Formula, Space group, System, Method, Result
monoclinic Cl6N3Nb4Ti2, "C2/m, monoclinic", "scheme: MBD-FI, parts: layers", HSE06+TS (on r²SCAN+D4's structures), HSE06+TS exfoliation energy 32.0 meV Å⁻²
Pd2AuAl, P4/mbm, -, DFT (r2SCAN), calculated E_g 0.00 eV
orthorhombic Be3Ga2O18Si6, "C222, orthorhombic", -, DFT (r2SCAN), ΔE_f -2.76 eV/atom
triclinic BaK2O16P4V2, "P-1, triclinic", -, r²SCAN+U, modulus of rigidity 31 GPa; Young's modulus (Y) 77 GPa
SrLa8Zr7N16, P-1, (2-31) surface, DFT (r2SCAN), vacuum work function 1.54 eV
ZnSc2Se4, Fd-3m, -, an optimally tuned hybrid (PBE-based), tuned fraction of short-range exact exchange 34.7 %; spread of the Wannier function used for tuning 2.49 Å²
trigonal HgS8Zn7, "P3m1, trigonal", -, hybrid DFT (HSE06), calculated E_g 2.82 eV
La32NTe23, I-4, (101) surface, r²SCAN+rVV10, surface energy per unit area 0.94 J m⁻²
tetragonal BaTc28Ti30, "P4/mmm, tetragonal", -, DFT (r2SCAN), calculated E_g 0.00 eV
tetragonal AlPd4Sr, "P4/mmm, tetragonal", (110) facet, DFT (r2SCAN), surface energy per unit area 1.08 J m⁻²
La7Cu16AuO32, P1, -, r²SCAN+U, mass density 6.71 g/cm³; energy above the lowest-energy combination of other phases 42 meV per atom
rhombohedral Bi3Na8Nb5O24, "R3, rhombohedral", -, DFT (r2SCAN), volume 13.4 Å3/atom
monoclinic Cu2HfO3, "Cm, monoclinic", (010) facet, DFT (r2SCAN), surface energy per unit area 1.39 J m⁻²
Ba2BiI, C2/c, -, r²SCAN+rVV10, modulus of rigidity 13 GPa; Young's modulus (Y) 34 GPa
beta-As2BaZn2, "I4/mmm, tetragonal", (105) facet, DFT (r2SCAN), surface energy per unit area 0.53 J m⁻²
monoclinic Cl15Li31MnO8S, "Cm, monoclinic", -, DFT (r2SCAN), mass density 2.13 g/cm³; energy above the lowest-energy combination of other phases 24 meV per atom; cohesive energy per atom 3.72 eV/atom